DFT results

crystal & symmetry & case & functional & remark & result & expt. \\
\hline
MnS₂ & Pnnm & (001) plane strained biaxially by +3% & RPBE & doubtful & average DOS within approximately ±0.2 eV of the Fermi level 0.283 states/eV per atom & - \\
Pd3Au3Sn2 & Pmm2 & - & DFT-LDA & - & average DOS within approximately ±0.2 eV of the Fermi level 0.410 states/eV per atom & - \\
TiBaO₃ & Amm2 & (001) plane strained biaxially by -0.8% & rigid-ion Morse (force field) & doubtful & E_strained − E_unstrained 1.816 meV per atom; average in-plane stress (σxx + σyy)/2 (tensile > 0) -2.873 GPa & - \\
AlPO₄ & I-4 & - & AM05 & - & minimum optical phonon frequency ω_min at the Γ point (imaginary modes negative) 139.3 cm^-1 & - \\
Ti₂ZrPb₃O₉ & Pmm2 & - & HSE03 & - & theoretical direct band gap 3.474 eV & - \\
TaWCo6 & P4/mmm & - & SevenNet-0 (machine-learned potential) & - & formation enthalpy -0.14 eV atom⁻¹ & - \\
rhombohedral graphite (C) & R-3m & - & DFT-LDA & - & elastic stiffness constant C44 3.44 GPa & - \\
La2O2Se & P-3m1 & +1% uniaxial strain along [0001] & optB88-vdW & - & mh* (harmonic average over directions) 0.870 m_0 & - \\
Sr2PbZrO6 & Fm-3m & - & GGA-PBEsol & - & formation enthalpy -2.53 eV atom⁻¹ & - \\
β-Si3N4 & P63/m & +2.25% biaxial strain in the (11-20) plane, other dimensions held & GFN1-xTB (tight binding) & - & theoretical direct band gap 5.033 eV & unstrained Si3N4 (γ, spinel, Fd-3m): band gap = 5.05 eV (direct) \\
TaBiSn₂O₆ & Pmm2 & - & DFT-LDA & doubtful: it includes the strain energy of another functional's geometry & formation enthalpy -1.91 eV atom⁻¹ & - \\
ordered PbSe₀.₇₅S₀.₂₅ & Pm-3m & - & GGA-PBEsol & without LO-TO splitting & highest phonon wavenumber at q = 0 (without LO–TO splitting) 101 cm^-1 & - \\
C14 HfFe2 & P63/mmc & - & GGA-PBEsol & - & total magnetic moment per atom 0.92 μB per atom & HfFe2 (MgCu2 type, Fd-3m): saturation moment per atom = 0.973 μB \\
NbAl₃O₇ & Cmmm & - & SevenNet-0 (machine-learned potential) & without LO-TO splitting & highest phonon wavenumber at q = 0 (without LO–TO splitting) 1010 cm^-1 & - \\
Fe3Co2Ni & P4/mmm & -3.6% biaxial strain in the (001) plane & GGA-PBEsol & doubtful & average in-plane stress (σxx + σyy)/2 (tensile > 0) 0.174 GPa & - \\
Pb₆SSe₃Te₂ & P3m1 & - & GGA-PBEsol & - & mass density 8.286 g cm⁻³; mean nearest-neighbour distance 3.068 Å; cell parameter a 4.370 Å; c lattice constant 21.42 Å; average distance from the Pb site to its first coordination shell 3.094 Å & - \\
Zr₂LaKO₆ & I-42m & (001) plane strained biaxially by +2.4% & HSE06@PBE & - & theoretical energy gap 5.37 eV & - \\
LaN & Fm-3m & at the lattice parameters of HoN & PET-OMat-S (machine-learned potential) & - & polycrystalline longitudinal sound velocity 6.549 km/s; S-wave velocity of the polycrystalline material 2.818 km/s; θD from elastic constants 388.9 K & unstrained LaN (B1, Fm-3m): Debye temperature = 300 K (calorimetric, computed per mole of metal atoms, not per mole of all atoms, low-temperature specific heat) \\
BiTiSr₂O₆ & Fm-3m & - & r²SCAN & - & average DOS within approximately ±0.2 eV of the Fermi level 0.187 states/eV per atom & - \\
Fe3Co4Pd5 & Pmmm & on the lattice of Fe3Co4Ni5 & DFT-LDA & - & total magnetic moment per atom 1.34 μB per atom & - \\
GeSe & Fm-3m & at the lattice parameters of SnSe & GGA-PBEsol & - & mean nearest-neighbour distance 2.971 Å; mean distance between the germanium site and the 6 closest atoms 2.971 Å & - \\
AlFeLa₂O₆ & R-3 & +1.2% [1-100] uniaxial strain & GGA-PBEsol & doubtful: the cells may be in different spin or electronic states, so their differences needn't come from the stated change & total magnetic moment per atom 0.50 μB per atom & - \\
Ge2CO6 & C222 & - & SevenNet-l3i5 (machine-learned potential) & - & average volume per atom 13.4 A^3/atom & - \\
Ti₂Hf₂CN & Pm & - & MS2 & doubtful: it includes the strain energy of another functional's geometry & formation enthalpy -0.98 eV atom⁻¹ & - \\